First-principles data

## Cd3 Se4 Zn1 (space group R3m, no. 160)
DFT-HSE06 results
bulk modulus B_0: 52 GPa

## B2 Ir1 Pd1 Sc1 (space group I-4m2, no. 119)
MACE-MPA-0 (machine-learned potential) results
bulk modulus B_0: 197 GPa

## RhCoAl2 (space group Fm-3m)
DFT-PBEsol results
bulk modulus B_0: 202 GPa

## Cd1 Rh7 (space group Fm-3m, no. 225)
DFT-HSE06 results
bulk modulus B_0: 252 GPa

## Cu1 Ti1 V1 (space group Cmmm, no. 65)
DFT-PBEsol results
bulk modulus B_0: 152 GPa

## La2 O7 Pd2 (space group Fd-3m, no. 227)
DFT-PBEsol results
bulk modulus B_0: 179 GPa

## KTaO₃ (potassium tantalate) (space group Pm-3m, no. 221), started as Pm-3m
SevenNet-0+D3(BJ) (machine-learned potential) results
bulk modulus B_0: 191 GPa
lab value: bulk modulus = 235 GPa (cubic perovskite, adiabatic)

## Ba2CoNaN (space group P4/mmm)
DFT-PBEsol results
bulk modulus B_0: 47 GPa

## AgSbTe (space group Pnma)
SevenNet-l3i5 (machine-learned potential) results
bulk modulus B_0: 29 GPa

## Mo1 Ru4 Ti5 (space group P4/mmm, no. 123)
DFT-PBEsol results
bulk modulus B_0: 223 GPa

## Cs₂UO₄ (cesium uranate) (space group Cmmm, no. 65)
SevenNet-l3i5 (machine-learned potential) results
bulk modulus B_0: 28 GPa

## Li1 Lu1 Te2 (space group R-3m, no. 166)
PET-OMAD-S+D3(BJ) (machine-learned potential) results
bulk modulus B_0: 43 GPa

## Mg4 Sr3 Y1 (space group P4/mmm, no. 123)
DFT-HSE06 results
bulk modulus B_0: 24 GPa

## Al1 As1 Ba2 Sn1 (space group P2₁/m, no. 11)
MACE-MPA-0 (machine-learned potential) results
bulk modulus B_0: 24 GPa

## Cu1 Ir4 Ni3 (space group P-1, no. 2)
MACE-MPA-0 (machine-learned potential) results
bulk modulus B_0: 270 GPa

## Mg3 Ni4 Sr2 Zn3 (space group P2/m, no. 10)
DFT-PBEsol results
bulk modulus B_0: 68 GPa

## O4 Pt1 Sr2 (space group Cmmm, no. 65)
MACE-MPA-0 (machine-learned potential) results
bulk modulus B_0: 83 GPa

## Cr5 Rh1 (space group P4/mmm, no. 123)
DFT-r2SCAN results
remark: doubtful
bulk modulus B_0: 128 GPa

## Ge7 Si1 (space group P-43m, no. 215)
GFN1-xTB (tight binding) results
bulk modulus B_0: 70 GPa

## Mg2 O12 Pd2 Se1 Te1 (space group C2, no. 5)
DFT-PBEsol results
bulk modulus B_0: 126 GPa

## Hf1 Sb1 Y1 (space group P4/nmm, no. 129)
DFT-r2SCAN results
bulk modulus B_0: 92 GPa

## Ga1 Ge1 Mo3 Nb3 (space group R3, no. 146)
DFT-r2SCAN results
bulk modulus B_0: 212 GPa

## Sr2PtNi3 (space group R-3m)
MACE-MPA-0 (machine-learned potential) results
bulk modulus B_0: 87 GPa

## Ca1 Ga3 Li1 (space group I-4m2, no. 119), on the lattice of CaZnGa3
DFT-r2SCAN results
bulk modulus B_0: 56 GPa